First-principles data

According to MS-B86bl, Cu₈Ag (space group #148) has a DOS near EF (about ±0.2 eV) of 0.299 states/eV per atom.